Computed values

loss of a C atom from CH2C(O)CHCC(CC)CC* to the Ru(10-11) surface, leaving CH2C(O)CHCC(C)CC* + C* by harmonic transition-state theory on RPBE//rev-vdW-DF2 → log10 kf(200 °C) in s⁻¹ 3.9, log10 kf(300 °C) in s⁻¹ 5.5, log10 kf(400 °C) in s⁻¹ 6.6, common logarithm of the rate constant of the back reaction in s⁻¹ per site, at 300 °C and unit coverages -1.1
reaction MoCpN* → Mo(Cp)* + N* on Mo(110) by harmonic transition-state theory on RPBE//rev-vdW-DF2 → log10 kf(200 °C) in s⁻¹ 3.3, log10 kf(300 °C) in s⁻¹ 5.1, log10 kf(400 °C) in s⁻¹ 6.3, common logarithm of the rate constant of the back reaction in s⁻¹ per site, at 300 °C and unit coverages 8.2
SiBrCH3(a) → SiCH3(a) + Br(a) on the Si-terminated (112) face of the tetragonal polymorph of MoSi2 by harmonic transition-state theory on rev-vdW-DF2 (remark: this method missed its lab check on barriers) → log10 kf(200 °C) in s⁻¹ 10.3, log10 kf(300 °C) in s⁻¹ 10.7, log10 kf(400 °C) in s⁻¹ 10.9
reaction Rh(MeCp)(chd)* + O* → Rh(cyclo[C(CH2)CHCHCHCH])(chd)* + OH* on Rh(211), chd: 1,3-cyclohexadiene by harmonic transition-state theory on optB88-vdW//rev-vdW-DF2 (remark: the same calculation in rev-vdW-DF2 missed its lab check on barriers) → log10 of the forward rate constant in s⁻¹ at 200 °C, per site at unit coverages 3.3, log10 of the forward rate constant in s⁻¹ at 300 °C, per site at unit coverages 4.9, log10 of the forward rate constant in s⁻¹ at 400 °C, per site at unit coverages 6.0